Calculated properties

Formula; Space group; System; Method; Remark; Result
MgIn2Po4; I-4; neutral point defect Va_In (site 2 of 2), 35-atom supercell, referenced to the pure elements; WC; doubtful: it includes the strain energy of another functional's geometry; ΔEf 2.00 eV
Mg2CoRhSi; Pmc21; -; vdW-DF-cx; doubtful: it includes the strain energy of another functional's geometry; enthalpy of mixing ΔH_mix from the P4/mbm end members Mg2Co2Si and Mg2Rh2Si -0.327 meV per atom
ZrIrP; P-62m; (10-10) surface, 16.6 Å film; r2SCAN; -; "average distance from each atom to its closest neighbor 2.464 Å; height difference between the highest and lowest nuclei in the film 15.59 Å; minimum interatomic distance 2.286 Å"
La5Au; P4/mmm; -; SevenNet-0 (machine-learned potential); -; B0 33 GPa
PdZnIn4(101) slab; P4/mmm; thickness t = 7.4 Å; PBEsol; -; E_vac − EF 4.08 eV
Pt2Cu3Al2(11-20) slab; R3m; thickness t = 6.9 Å; BEEF-vdW; doubtful: it includes the strain energy of another functional's geometry; surface energy per unit area 1.41 J/m^2
GdCuGa3; I4mm; -; PBEsol; -; "density of states within about 0.2 eV of the Fermi energy 0.291 states/eV per atom; spin polarization ratio near the Fermi energy -17.59 %; largest atomic spin magnetic moment 6.996 Bohr magnetons"
cubic double perovskite Ba2UZnO6; -; neutral Zn-on-U antisite, 40-atom cell; PBEsol; -; "calculated widest band gap in the vicinity of the Fermi level 1.459 eV; calculated HOMO-LUMO energy gap ΔEHL 0.000 eV"
FrYO2; P63/mmc; neutral point defect Va_Fr, 32-atom supercell, referenced to the pure elements; r2SCAN; -; ΔEf 2.28 eV
LaY5SbAs5; P1; -; MS-PBEl; doubtful: it includes the strain energy of another functional's geometry; formation energy from the elements -1.55 eV per atom
LiSbSe2; I41/amd; -; PBEsol; -; formation energy from the elements -0.65 eV per atom
L21 PrAu2In(110) slab; -; thickness t = 5.0 Å; PBEsol; -; magnetic moment per atom 0.60 μ_B/atom
BaMg2Ag4; I4/mmm; Sn substituting for Mg, 1 in 8; SG4; -; density of states within about 0.4 eV of the Fermi energy 0.394 states/eV per atom
Rb2SbF5; Cmcm; point defect Mg_Sb, sublattice concentration 1/4; PBEsol; -; ΔE_sub -1.69 eV
Bi3Te4; C2/m; -; N12; -; density of states within about 0.4 eV of the Fermi energy 0.437 states/eV per atom
HfRh4Ga3; P4/mmm; -; PBEsol; -; density of states within about 0.4 eV of the Fermi energy 0.362 states/eV per atom
SrSeO3(100) slab; Pnma; thickness t = 12.5 Å; r2SCAN+D3(BJ)-ATM; -; EA 1.62 eV
beta-MoGe2(100) slab; -; thickness t = 4.9 Å; r2SCAN; -; E_vac − EF 4.78 eV
Zr3NbC2N2; P-6m2; neutral point defect Va_Zr (next to 3 C and 3 N), 32-atom supercell, referenced to the pure elements; r2SCAN-L; doubtful: it includes the strain energy of another functional's geometry; ΔEf 5.23 eV
MgPt5Ga; P4/mmm; As substituting for Ga, 1 in 4; r2SCAN; -; ΔE_sub -0.06 eV
Mg12CSe11; P1; closely spaced impurity pair; r2SCAN0; doubtful: it includes the strain energy of another functional's geometry; E_int of the pair (< 0 for attraction) -1.602 eV
Hf5Ge3N; P63/mcm; neutral point defect C_i, 36-atom supercell, referenced to the pure elements; PBEsol; -; ΔEf 1.95 eV
Cd2HgTe3; Cm; -; r2SCAN; -; "a 17.19 Å; b-axis length 4.636 Å; unit-cell parameter c 11.06 Å"
Nb6PtAl; Pm-3; -; r2SCAN-L; -; density of states within about 0.4 eV of the Fermi energy 1.185 states/eV per atom
PdSnTeSe3; P21; -; PBEsol; -; "density 6.553 g cm⁻³; average distance from each atom to its closest neighbor 2.540 Å; a 6.408 Å; b-axis length 6.076 Å; unit-cell parameter c 7.676 Å; β (conventional cell) 90.26 degrees"
Rb2TeBr6; I4/m; (101) surface, 6.2 Å film; PBEsol; -; calculated smallest direct gap 2.449 eV
Zn13Al2; R-3m; neutral point defect Al_i, simulation box of 30 atoms; PBEsol; -; density of states within about 0.4 eV of the Fermi energy 0.244 states/eV per atom
V5MoRu2C2N2; C2; -; r2SCAN; -; formation energy from the elements -0.48 eV per atom
Mo15Si2Sb10; Cm; closely spaced impurity pair; PET-OMat-S (machine-learned potential); -; E_int of the pair (< 0 for attraction) -0.052 eV
Ta9Zn2Pd25; Immm; middle pair; rev-vdW-DF2; doubtful: it includes the strain energy of another functional's geometry; E_int of the pair (< 0 for attraction) 0.051 eV
Rh2Ir5Pt; C222; -; r2SCAN; -; "aggregate shear-wave velocity VS 3.181 km s⁻¹; θD from the mean sound velocity 434.5 K"
Pd7Cu4Ga; P-3m1; point defect Ag_Pd (next to 6 Cu and 8 Pd), sublattice concentration 1/21; PBEsol; -; ΔE_sub 0.01 eV